Computed values

formula & symmetry & system & theory & remark & ionisation energy [eV] \\
\hline
Sr4O3F2 & C2/m & (110) surface, 10.2 Å film & HSE12 & - & 4.58 \\
francium selenide Fr₂Se & Fm3̄m, #225 & (1 1 0)-oriented surface, 14.9 Å thick film & r2SCAN meta-GGA & - & 3.10 \\
K2HgCl4 & C2/m & (001) surface, 13.8 Å film & HSE06 hybrid DFT & - & 6.81 \\
Cs₂IrOCl₅(0 0 1) & Cmcm, #63 & 17.3 Å thick film & r2SCAN+D3(BJ) & - & 6.46 \\
SnGe₄Se₄Te(112̄0) & R3m, #160 & 8.0 Å thick film & LAK & - & 4.98 \\
rhombohedral LaNiO₃(112̄0) & - & 5.4 Å thick film & r2SCAN meta-GGA & - & 5.77 \\
InSbGeTe4 & R3m & sheet, 2 layers & SCAN & doubtful & 4.48 \\
KNa2P & Pmmn & (100) surface, 4.9 Å film & r2SCAN meta-GGA & - & 2.52 \\
Ba₂RuO₂Se₂(0 1 0) & C2/m, #12 & 4.0 Å thick film & DFT (PBEsol) & - & 3.28 \\
SnTeS₄ & - & substitutional tantalum on the tin site in a sheet, 1 in every 12 substituted & HSE06 hybrid DFT & - & 5.81 \\
lead tin selenide Pb₃SnSe₄ & C2/m, #12 & (0 1 0)-oriented surface, 4.3 Å thick film & r2SCAN meta-GGA & - & 4.85 \\
CuPS(0 1 0) & Pnma, #62 & 3.5 Å thick film & HSE03 & doubtful: this k-mesh is coarse for a metal & 5.62 \\